First-principles data

When the reaction MoF5(g) + 39/4 SiH2Cl2(g) → MoSi2(s) + 5/4 SiF4(g) + 13/2 SiHCl3(g) + 13/2 H2(g) is calculated with ωB97M-V with measured sublimation enthalpies and rev-vdW-DF2's formation energy of the solid (remark: this method missed its lab check), the reaction enthalpy at 298 K is -9.33 eV.
When the reaction of gaseous TiF4 with 16/3 equivalents of gaseous SiH4 to give solid TiSi2, 1/3 SiHF3(g), 3 SiH3F(g) and 6 H2(g) is calculated with ωB97M-V with measured sublimation enthalpies and rev-vdW-DF2's formation energy of the solid (remark: this method missed its lab check), the reaction enthalpy at 298 K is -1.88 eV.
We ran CCSD(T) with measured sublimation enthalpies on the reaction Ru(dmpd)2(g) + 3 HCHO(g) → Ru(s) + 2 CH3CCH(g) + 4 C2H2(g) + 3 CO(g) + 6 H2(g) (dmpd: 2,4-dimethylpentadienyl) and found that its reaction enthalpy at 298 K is 11.93 eV.
When the reaction Cu(hfac)(vtms)(g) + 1/2 AlH3(N(CH3)3)(g) → Cu(s) + 1/2 AlH2(hfac)(g) + 1/2 Hhfac(g) + vtms(g) + 1/2 N(CH3)3(g) (Hhfac: hexafluoroacetylacetone (enol), hfac: hexafluoroacetylacetonate, vtms: vinyltrimethylsilane, SiC5H12) is calculated with ωB97M-V with measured sublimation enthalpies (remark: this method missed its lab check), the reaction enthalpy at 298 K is -0.54 eV.
When the reaction 1/2 [ScI3]2(g) + 5/2 SiH3CH3(g) → ScSi(s) + 3/2 SiI2(g) + 5/2 H2(g) + 5/2 CH4(g) is calculated with ωB97M-V with measured sublimation enthalpies and rev-vdW-DF2's formation energy of the solid (remark: this method missed its lab check), the reaction enthalpy at 298 K is 2.52 eV.
When the net reaction WCl6 (gas) + 2 (CH3)2NNH2 (gas) ⟶ W (solid) + 2 CH3NCH2 (gas) + N2 (gas) + 6 HCl (gas) is calculated with ωB97M-V with measured sublimation enthalpies (remark: this method missed its lab check), the reaction enthalpy at 298 K is -0.21 eV.
When the PtF6/SiH(CH3)3 process for Pt, PtF6(g) + 3 SiH(CH3)3(g) → Pt(s) + 3 SiF(CH3)3(g) + 3 HF(g) is calculated with ωB97M(2) with measured sublimation enthalpies (remark: the same calculation in ωB97M-V missed its lab check), the reaction enthalpy at 298 K is -15.09 eV.
We ran ωB97M(2) with measured sublimation enthalpies on the reaction Ni(EtCp)2(g) + 5 CH3CH2OH(g) → Ni(s) + 5 CH3CHO(g) + 7 C2H4(g) (remark: the same calculation in ωB97M-V missed its lab check) and found that its reaction enthalpy at 298 K is 6.21 eV.
When the reaction 13 AlH(CH3)2(g) + [NiCl2]2(g) → Ni2Al3(s) + 6 Al(CH3)3(g) + 4 Al(CH3)2Cl(g) + 13/2 H2(g) is calculated with ωB97M(2) with measured sublimation enthalpies and rev-vdW-DF2's formation energy of the solid (remark: the same calculation in ωB97M-V missed its lab check), the reaction enthalpy at 298 K is -14.09 eV.
We ran CCSD(T) with measured sublimation enthalpies and rev-vdW-DF2's formation energy of the solid on the reaction WCl6(g) + 5 SiH3CH3(g) → WSi2(s) + 3 SiCl2(g) + 15/2 H2(g) + 5 CH3(g) and found that its reaction enthalpy at 298 K is 8.65 eV.
We ran ωB97M(2) with measured sublimation enthalpies on the reaction Rh(MeCp)(chd)(g) + 3/2 O3(g) → Rh(s) + cyclo[C(CH2)CHCHCHCH](g) + C6H6(g) + 3/2 O2(g) + 3/2 H2O(g) (chd: 1,3-cyclohexadiene) (remark: the same calculation in ωB97M-V missed its lab check) and found that its reaction enthalpy at 298 K is -5.09 eV.
When the reaction Ni(EtCp)2(g) + 2 SiH2Cl2(g) → NiSi2(s) + 2 cyclo[C(CHCH3)CHCHCHCH](g) + H2(g) + 4 HCl(g) is calculated with ωB97M-V with measured sublimation enthalpies and rev-vdW-DF2's formation energy of the solid (remark: this method missed its lab check), the reaction enthalpy at 298 K is 3.41 eV.